Bi2InSbSe6 [Pm] | HSE06 hybrid DFT | mean distance from Sb to its 6 nearest neighbours: 2.876 Å | mean distance from In to its 6 nearest neighbours: 2.797 Å
ordered SrSn₂Sb₀.₅As₁.₅ [Cm] | r2SCAN meta-GGA | mean distance from Sb to its 6 nearest neighbours: 3.117 Å | mean distance from As to its 6 nearest neighbours: 2.995 Å
BiSb3SeTe5 [Cm] | r2SCAN+D3(BJ) | mean distance from Sb to its 6 nearest neighbours: 3.044 Å | mean distance from Bi to its 6 nearest neighbours: 3.099 Å
ordered SrCaMgSb₁.₅As₀.₅ [Cm] | HSE06 hybrid DFT | mean distance from Sb to its 6 nearest neighbours: 3.128 Å
ordered CaHf₀.₅Zr₀.₅SbP [P2/m] | r2SCAN meta-GGA | mean distance from Sb to its 6 nearest neighbours: 2.920 Å | mean distance from P to its 6 nearest neighbours: 2.928 Å
In₂BiSbSe₄Te₂ [Cm] | r2SCAN+D3(BJ) | mean distance from Sb to its 6 nearest neighbours: 3.000 Å | mean distance from Bi to its 6 nearest neighbours: 3.029 Å
ordered Sb₂S₀.₅Se₀.₅Te₂ [Cm] | r2SCAN+D3(BJ) | mean distance from Sb to its 6 nearest neighbours: 3.014 Å
In₆Bi₂SbTe₂Se [Cm] | r2SCAN meta-GGA | mean distance from Sb to its 6 nearest neighbours: 3.037 Å | mean distance from Bi to its 6 nearest neighbours: 3.098 Å
Sc₄PAsBiSb [P2/m] | r2SCAN meta-GGA | mean distance from Sb to its 6 nearest neighbours: 2.923 Å | mean distance from Bi to its 6 nearest neighbours: 2.977 Å
In₃Al₂SbTe₆ [C2/m] | DFT (PBEsol) | mean distance from Sb to its 6 nearest neighbours: 3.054 Å | mean distance from Al to its 6 nearest neighbours: 2.856 Å
BiSbS₂F₂ [Pmn2₁] | r2SCAN+D3(BJ) | mean distance from Sb to its 6 nearest neighbours: 2.571 Å
SbNbO₄ [P2₁/c] | r2SCAN meta-GGA | mean distance from Sb to its 6 nearest neighbours: 2.401 Å